HSE06 on r²SCAN geometries predicts that an H atom (of a hydroxyl; nearest O at 0.989 and 1.83 Å; its O has Zn at 1.99 Å (which has 4 O), Zn at 2.13 Å (4 O), In at 2.29 Å (6 O)) at interstitial H (charge +1; as a hydroxyl; nearest metals Zn at 2.5 Å, Zn at 2.5 Å, In at 2.7 Å, In at 2.9 Å and Zn at 3.1 Å) in amorphous InZnO_x (In/Zn = 1/2) (remark: such values missed their lab check, which had only other elements; a learned potential made the glass; includes a lasting rearrangement of the glass) has a C_Q(²H) of 0.224 MHz and a quadrupole asymmetry parameter η of 0.05.
HSE06 on r²SCAN geometries gives an H atom (of a hydroxyl; nearest O at 1.048 and 1.47 Å; its O has In at 2.17 Å (which has 6 O), In at 2.19 Å (3 O)) at interstitial H (charge -1; as a hydroxyl; nearest metals Ga at 2.2 Å, In at 2.6 Å, In at 2.6 Å, Zn at 2.9 Å and In at 3.4 Å) in InGaZnO4 quenched into the amorphous state at 270 K ps⁻¹ (remark: such values missed their lab check, which had only other elements; a learned potential made the glass; it may ionize in a larger cell; metals trap two of the electrons, and in HSE06 such forms are almost never as stable as charge +1) a C_Q(²H) of 0.105 MHz and a quadrupole asymmetry parameter η of 0.23.
r²SCAN gives an H atom (of a hydroxyl; nearest O at 0.974 and 2.06 Å; its O has Zn at 2.01 Å (which has 4 O), Zn at 2.02 Å (4 O), Zn at 2.17 Å (4 O)) at an O vacancy holding two H (charge +2; as one H on metal and a hydroxyl; the missing O was bonded to 1 Ga and 2 Zn; nearest metals Ga at 1.8 Å, Zn at 1.9 Å, Zn at 2.9 Å, Ga at 3.3 Å and Zn at 3.4 Å) in amorphous In-Ga-Zn-O (In:Ga:Zn = 1:1:4) (remark: such values missed their lab check, which had only other elements; a learned potential made the glass) a C_Q(²H) of 0.273 MHz and a quadrupole asymmetry parameter η of 0.02.
HSE06 on r²SCAN geometries gives an H atom (of a hydroxyl; nearest O at 0.997 and 1.70 Å; its O has Ga at 1.91 Å (which has 4 O), Zn at 2.08 Å (5 O), In at 2.57 Å (6 O)) at interstitial H (charge +1; as a hydroxyl; nearest metals Ga at 2.3 Å, Ga at 2.5 Å, Zn at 2.7 Å, Ga at 3.3 Å and In at 3.3 Å) in amorphous In-Ga-Zn-O (In:Ga:Zn = 2:1:2) (remark: such values missed their lab check, which had only other elements; a learned potential made the glass; includes a lasting rearrangement of the glass) a C_Q(²H) of 0.205 MHz and a quadrupole asymmetry parameter η of 0.05.